Simulation summary

HSE06 hybrid DFT predicts that an Al dopant on a Si site paired with a N dopant on an O site in α-quartz SiO2 (P3_221) (charge +1, spin 1/2, about C1 symmetry, nucleus: O with 1 N at 1.34 Å and 1 Si at 1.73 Å, 1.34 Å from the atom with the most spin) has a site-projected net spin of p character (PAW sphere) of 0.214 electrons.
HSE06 hybrid DFT gives a C dopant on an Al site in alpha-Al2O3 (charge +2, spin 1/2, about C1 symmetry, nucleus: O with 3 Al at 1.77 to 1.86 Å, 2.73 Å from the atom with the most spin) a site-projected net spin of p character (PAW sphere) of 0.018 electrons.
HSE06 hybrid DFT gives a F dopant on an O site paired with a Li dopant on a Zn site in InGaZnO4 (P2/m) (Ga and Zn ordered in rows, charge +1, spin 1/2, on the O site with 3 In and 1 Zn at a mean 2.12 Å, about Cs symmetry, nucleus: O with 2 Ga at 1.91 to 2.09 Å and 2 Zn at 1.98 to 2.02 Å, 2.69 Å from the atom with the most spin, mean of 2 alike) a site-projected net spin of p character (PAW sphere) of 0.038 electrons.
HSE06 hybrid DFT gives an As dopant on an O site in monoclinic HfO2 (charge +2, spin 1/2, on the O site with 3 Hf at a mean 2.08 Å, about C1 symmetry, nucleus: O with 4 Hf at 2.13 to 2.28 Å, 2.79 Å from the atom with the most spin) (remark: this charge is never the stable one) a site-projected net spin of p character (PAW sphere) of 0.029 electrons.